| crystal | symmetry | case | theory | remark | substitutional energy [eV] |
|---|---|---|---|---|---|
| ilmenite-type zinc metastannate | R-3, #148 | substitutional Nb impurity at the Zn site (Nb_Zn), 1-in-8 replacement | BEEF-vdW | doubtful: it includes the strain energy of another functional's geometry | -1.14 |
| In4GaP2As3 | P1, #1 | substitutional N impurity at the P site (N_P) (next to 1 Ga and 3 In), 1-in-6 replacement | PET-OMAD-S+D3(BJ) (machine-learned potential) | - | 0.68 |
| iron trigallide | P4_2/mnm, #136 | substitutional Hf impurity at the Ga site (Hf_Ga) (2-fold site), 1-in-24 replacement | MS-PBEl | doubtful: it includes the strain energy of another functional's geometry | 0.56 |
| La7Pt2Te2 | Imm2, #44 | substitutional Sr impurity at the La site (Sr_La) (3-fold site), 1-in-21 replacement | vdW-DF | doubtful: it includes the strain energy of another functional's geometry | -0.07 |
| Nb5Ga4 | P6_3/mcm, #193 | substitutional Si impurity at the Ga site (Si_Ga) (9-fold site), 1-in-16 replacement | r²SCAN+SOC | doubtful: it includes the strain energy of another functional's geometry | -0.62 |
| MnP-type tungsten phosphide | Pnma, #62 | substitutional Cd impurity at the W site (Cd_W), 1-in-16 replacement | OFR2 | doubtful: it includes the strain energy of another functional's geometry | 2.30 |
| Cd6HgSe3Te4 | Imm2, #44 | substitutional S impurity at the Te site (S_Te) (site 1 of 4), 1-in-8 replacement | vdW-DF2 | doubtful: it includes the strain energy of another functional's geometry | -0.54 |
| Tl3SCl | C2/m, #12 | substitutional In impurity at the Tl site (In_Tl) (next to 3 S), 1-in-18 replacement | DFT (LDA) | doubtful: it includes the strain energy of another functional's geometry | -0.08 |